At the r²SCAN level, LiAl3SnSb2 (Imm2) (temperature: 300, carriers: holes, doping: 19) shows a ratio of the best axis's peak power factor with holes at 300 K by AMSET to the worst axis's at that doping of 1.2, a peak figure of merit with holes at 300 K for an assumed lattice of 0.53, a holes' deformation potential of 2.8 eV, an electronic permittivity, as AMSET was given it of 12.3 and a static permittivity, as AMSET was given it of 14.4.

At the r²SCAN level, cubic tin monosulfide (P213, cubic) (temperature: 300, carriers: holes, doping: 19) shows a ratio of the best axis's peak power factor with holes at 300 K by AMSET to the worst axis's at that doping of 1.0, a peak figure of merit with holes at 300 K for an assumed lattice of 0.39, a holes' deformation potential of 1.4 eV and an electronic permittivity, as AMSET was given it of 10.4.

According to r²SCAN, orthorhombic AlIrOsSi3 (Aea2, orthorhombic) (temperature: 300, carriers: holes, doping: 19) has a ratio of the best axis's peak power factor with holes at 300 K by AMSET to the worst axis's at that doping of 1.8, a peak figure of merit with holes at 300 K for an assumed lattice of 0.45, a holes' deformation potential of 2.4 eV, an electronic permittivity, as AMSET was given it of 16.8 and a static permittivity, as AMSET was given it of 30.6.